Simulation summary

AlIn₂SbAs₂ (Imm2); HSE06; calculated Eg^dir: 1.001 eV